Computed values

SrGaAlS₄ (#125) / CAM-B3LYP (remark: without LO-TO splitting) / highest-frequency Γ mode without LO–TO splitting 498 cm^-1
Rb₂MgSiS₄ (#121) / HSE06 hybrid DFT (remark: without LO-TO splitting) / highest-frequency Γ mode without LO–TO splitting 521 cm^-1